LiAu₄ [R3̄m], (0001) plane strained biaxially by -1.5%, remaining dimensions unchanged
functional: SevenNet-l3i5 (machine-learned potential)
strain-induced change in total energy: 7.599 meV atom⁻¹
mean in-plane stress σ∥ (positive = tensile): -4.958 GPa